WBe22 (Fd-3m): theory against experiment

Band gap. Calculations give 0.00 eV with r2SCAN meta-GGA. In the lab it is 0 eV (cubic, like Be22Re, a metal, no gap).

Density. Calculations give 3.29 g/cm³ with r2SCAN meta-GGA. Measurements give 3.23 g/cm³ (cubic, theoretical density) and 3.225 g/cm³ (X-ray density).